DFT results

compound; system; theory; remark; result
slab model of the tetragonal HfO₂ (101) surface (P42/nmc, free-standing, 6 cation layers); indexed on a 3.6 × 3.6 × 5.2 Å cell, bare, doped with 1 Ti for Hf per 45 Å² cell, dopants in the middle layers; r²SCAN+rVV10; not checked against measurements; "energy to dissolve rutile TiO₂ in the host and precipitate monoclinic HfO₂ 0.189 eV per Ti; vacuum-level step change abs(ΔE_vac(doped) − ΔE_vac(undoped)) 0.01 eV"
freestanding (1̄11)-oriented monoclinic ZrO₂ (P21/c) thin film with a thickness of 6 cation layers; bare, doped with 1 Ti for Zr per 44 Å² cell, dopants in the middle layers; LDA on r²SCAN+rVV10 geometries; not checked against measurements; "energy to dissolve rutile TiO₂ in the host and precipitate monoclinic ZrO₂ 0.405 eV per Ti; vacuum-level step change abs(ΔE_vac(doped) − ΔE_vac(undoped)) 0.08 eV"
slab model of the tetragonal Hf₀.₅Zr₀.₅O₂ (101) surface (P42/nmc, free-standing, 6 cation layers); indexed on a 3.6 × 3.6 × 5.2 Å cell, Hf and Zr in alternate planes, bare, doped with 1 Ti for Hf per 45 Å² cell, dopants in the second cation layer; one-shot HSE06 on r²SCAN+rVV10 orbitals and geometries; not checked against measurements; energy to dissolve rutile TiO₂ in the host and precipitate monoclinic HfO₂ 0.075 eV per Ti